Calculated properties

crystal; space group; system; theory; remark; result
rearranged form of amorphous HfO2 with F, then modified (added HF: 0.8 per nm²); -; recoil ejection of OH from the surface, 11.13 eV of recoil energy imparted along the outward normal to the entire OH moiety, attached via 2 O–Hf bonds with its O lying 2.52 Å beneath the topmost atom, 1.19 nm² simulation cell, 0 K, single run; r²SCAN molecular dynamics; a learned potential made the glass; "potential energy gained by the system at time 50.85 fs 7.14 eV; potential energy gained by the system at time 64.22 fs 7.64 eV"
the reaction Cu(hfac)(vtms)* → Cu(CF3C(O)CC(CF3)O)(vtms)* + H* on Al-terminated θ-CuAl2(001) precovered with 15.9 Al per nm²; -; 1.83 nm² cell, hfac: hexafluoroacetylacetonate, vtms: vinyltrimethylsilane, SiC5H12; harmonic transition-state theory on rev-vdW-DF2; "this method missed its lab check on clean surfaces' barriers; the barrier may be far too high, as the path may not begin at the reactant's lowest pose; may be too fast, as any rise to the separated fragments isn't counted"; common logarithm of the reaction probability per molecule striking the surface from the gas at 300 °C -0.1
the (40-43) twin boundary in WC-type TaN; -; -; LAK + Landauer transport; "the same calculation in r2SCAN missed its lab check on pure metals' clean boundaries; a lower structure may exist; sensitive to the cell, as the crystal has few channels"; "area-specific resistance 128 fΩ m²; 1 − T̄ (T̄ = mean electron transmission probability) 77.0 %; Landauer–Büttiker conductance per unit area 0.006028 ×10¹⁵ S/m²"
gaseous RuBr3; -; name: ruthenium tribromide; binary-encounter-Bethe (BEB) theory on G0W0 levels//ωB97X-D3(BJ); not checked against measurements; "total cross section for ionization by electron impact at 70 eV 18.1 Å²; total cross section for ionization by electron impact at 100 eV 17.2 Å²; total cross section for ionization by electron impact at 200 eV 13.2 Å²; total cross section for ionization by electron impact at 500 eV 7.54 Å²; total cross section for ionization by electron impact at 1000 eV 4.52 Å²"
P dopant at the coincidence-site-lattice interface between Ir(111) and two stacked graphene sheets; -; one solute atom per 0.83 nm², matched at 13:16 surface cells, rotated by 13.9°, graphene strained by -0.5% and -0.5%; rev-vdW-DF2; "not checked against measurements; an idealized interface, with no sites tried inside the graphene"; segregation energy at the most stable site, relative to a substitutional site in bulk Ir (negative = favorable segregation) -2.25 eV
α-quartz silica; -; interstitial B atom, spin state with total moment 1 μB for defect charge 0 and 0 μB for defect charge -1, metastable form of the defect at charge -1; DD-r²SCAN; one charge is never the lowest (negative U); "trap level Et − Ev (-1/0) 8.03 eV; trap depth Ec − Et (-1/0) 2.55 eV"
cubic AuAl2 (purple plague); Fm-3m, no. 225; Nb diffusion via vacancies, Al-site substitutional–vacancy pair, vacancy also on the Al site; r²SCAN; not checked against measurements; binding energy of the solute–vacancy pair (positive values mean binding) 0.49 eV
bare rhodium (111) facet; -; etch step CCl4(g) → CCl3 (on 2 Rh) + Cl (on 3 Rh), where the CCl3 is held only through its Cl, with no bond from its C to the surface (CCl4 breaking its C-Cl bond), surface area of 0.99 nm² per cell; r²SCAN+rVV10; r2SCAN+rVV10's magnetism here may be an artefact; "transition-state Bader charge of the reacting C atom 0.38 e; transition-state Bader charge of the reacting Cl atom -0.29 e"
amorphous In-Ga-O with In:Ga = 1:1; -; Ga atom (bonded to 4 O at 1.79 to 1.88 Å), pristine, quenched model 8; r²SCAN; "such values missed their lab check; a learned potential made the glass"; "C_Q (e²qQ/h) of ⁷¹Ga -18.9 MHz; asymmetry parameter of the nuclear quadrupole interaction 0.89"
amorphous Ga-Zn-O with Ga:Zn = 1:1; -; "O atom (bonded to 1 Ga and 3 Zn; 2.71 Å from the defect) at interstitial H (charge +1; as a hydroxyl; nearest metals Zn at 2.5 Å, Ga at 2.5 Å, Zn at 2.5 Å, Zn at 2.6 Å and Ga at 2.8 Å)"; LAK on r²SCAN geometries; "such values missed their lab check; a learned potential made the glass; includes a lasting rearrangement of the glass"; C_Q(¹⁷O) -2.31 MHz
GaAl3P4; P-43m; interstitial C, an ordered alloy; r²SCAN with HSE06 band edges; a lower state may be missing; "zero-phonon line for electron capture in charge state +1 1.48 eV; Franck-Condon shift dFC for capture of an electron by a center of charge +1 0.35 eV; average phonon energy ⟨ħω⟩ for electron trapping at a defect of charge +1 58 meV; lower bound on the HR factor for electron capture at charge +1 6.1; classical electron capture barrier for charge state +1 0.90 eV; luminescence band width at 300 K for capture of an electron by the defect with charge +1 0.37 eV"
rutile TiO2; P42/mnm; Pt on Ti's site, charge -1, spin 1/2, about D2h symmetry, nucleus: Ti with 6 O at 1.88 to 1.99 Å, 3.58 Å from the atom with the most spin, mean of 4 alike; HSE; not checked against measurements; "⁴⁷Ti quadrupolar coupling constant -26.1 MHz; nuclear quadrupole coupling asymmetry η 0.47"
atomic H adsorbate on the Mo(100) slab; -; least tightly bound of 8 adsorbed H per cell (10.1 per nm²), on its energetically most favorable site, with the others kept on the surface; rev-vdW-DF2; -; "H vibrational frequency (lowest of three modes, frozen lattice) 497 cm-1; intermediate frequency among the three frozen-host vibrational modes of the hydrogen atom 1039 cm-1; vibrational wavenumber of H in the frozen host (highest of its three modes) 1297 cm-1"
reaction SiH2I2* → SiH2I* + I* on Si-terminated IrSi(011) (axes b < a < c) precovered with 4.4 PF3 per nm²; -; in-plane cell area 1.57 nm²; r²SCAN+rVV10//rev-vdW-DF2; "the same calculation in rev-vdW-DF2 missed its lab check on clean surfaces' barriers; it binds differently on the clean surface; the clean surface's value is doubtful"; ΔΔE_TS (covered − clean, each vs. gas phase) 1.33 eV
wurtzite ZnO; P63mc; Li on Zn's site next to a vacancy of Zn, charge -1, spin 1, about C1 symmetry, nucleus: Zn with 4 O at 1.90 to 2.02 Å, 3.92 Å from the atom with the most spin; PBEsol on HSE06 geometries; -; "⁶⁷Zn quadrupolar coupling constant CQ 16.4 MHz; Voronoi spin population of the atom 0.015 electrons"
hydroxylated monoclinic ZrO2(-111) surface bearing 4.5 bridging OH per nm²; -; "reaction O-AlEt2* + H2O → O-AlEt(OH)* + C2H6 (co-reactant's ligand exchange; following O-H* + AlEt3 → O-AlEt2* + C2H6; the grafted Al is bonded to two O of the surface), in-plane supercell area of 1.33 nm²"; rev-vdW-DF2//r²SCAN+rVV10; "not checked against measurements; other bonds change too"; "reaction energy with reactants and products at infinite separation -1.99 eV; net energy change for adsorption plus surface reaction, starting from separated reactants and excluding product desorption -2.25 eV; energy cost of releasing the product molecule from the surface into the gas phase 0.26 eV"
initially bare GaN(10-10), after replacing 4.1 N per nm² by 3 Br each; -; 0.99 nm² cell; r²SCAN+rVV10; a rebuilt layer, which a real surface needn't reach; "average Bader charge before modification on lifted surface Ga bonded to 4 added Br 1.62 e; final mean Bader charge on lifted surface Ga with 4 bonds to added Br 1.44 e"
Si3H8* → SiH3SiH2SiH2* + H* step on Si-terminated CoSi2(111) at an N,N'-diisopropylacetamidinate (iPr-amd) precoverage of 1.3 nm⁻²; -; 1.49 nm² cell, iPr-amd: N,N'-diisopropylacetamidinate; rev-vdW-DF2; -; "stretched Si-H bond length in the TS geometry (bond breaking) 1.55 Å; TS imaginary mode frequency with a frozen slab (absolute value) 132 cm-1; net charge on the adsorbate at the saddle point (Bader partitioning) -0.09 e; ZPVE correction to the forward barrier height -0.06 eV"
ordered Hf0.5Zr0.5O2; Pc, no. 7; Al replacing Hf paired with W replacing Hf, polar orthorhombic phase, Hf and Zr in alternate (001) planes, charge -1, spin 1, about C1 symmetry, nucleus: O with 1 W at 2.09 Å, 2 Zr at 2.14 to 2.29 Å and 1 Hf at 2.25 Å, 2.09 Å from the atom with the most spin; HSE; -; "oxygen-17 hyperfine interaction tensor eigenvalue closest to zero 0.68 MHz; intermediate-magnitude principal value of the ¹⁷O hyperfine tensor -1.98 MHz; largest-magnitude principal value of the ¹⁷O hyperfine tensor 5.39 MHz; core contribution to the ¹⁷O Fermi contact term 1.41 MHz"
rhombohedral ZnInGaO4 (indium gallium zinc oxide); R3m, no. 160; Na replacing Ga, ordered model, q = -2, n_def = 1×10²⁰ cm⁻³, without phonon-carrier scattering; r²SCAN + T-matrix and Boltzmann transport; "this method missed its lab check on dopants that give free carriers; the defect's scattering is probably a little low; the real, disordered material conducts heat much less well"; lattice thermal conductivity along the c axis at 300 K 15.2 W/(m·K)
β-silicon nitride; P63/m, no. 176; Re replacing Si, charge state +2, total spin 1/2, point group approx. Cs; r²SCAN on HSE06 geometries; -; "combined contribution of all nitrogen atoms to the net spin magnetisation 0.28 electrons; combined contribution of all rhenium atoms to the net spin magnetisation 0.64 electrons; combined contribution of all silicon atoms to the net spin magnetisation 0.07 electrons"
H loss from cyclo[CH(CH3)CH2CH2CH2CH2]* to the surface, giving cyclo[C(CH3)CH2CH2CH2CH2]* + H*, on Hf/N-terminated HfN(100); -; -; r²SCAN+rVV10//rev-vdW-DF2; the same calculation in rev-vdW-DF2 missed its lab check; "activation energy from the adsorbed reactant 1.44 eV; ETS relative to the gas-phase reactant 0.74 eV"
AlN (aluminum nitride); -; Hf replacing Al paired with an interstitial H atom, charge state +1, total spin 1/2, point group approx. Cs; DD-PBE0 on HSE06 geometries; this charge is never the stable one; "combined contribution of all aluminum atoms to the net spin magnetisation 0.06 electrons; combined contribution of all hydrogen atoms to the net spin magnetisation 0.50 electrons; combined contribution of all hafnium atoms to the net spin magnetisation 0.02 electrons; combined contribution of all nitrogen atoms to the net spin magnetisation 0.42 electrons"
a single Pt adatom on Ni(100); -; -; RPBE; the same calculation in r2SCAN+rVV10 missed its lab check on barriers; "surface migration energy by the hopping mechanism, easiest direction 0.915 eV; energy barrier for the exchange mechanism with a surface atom 1.064 eV"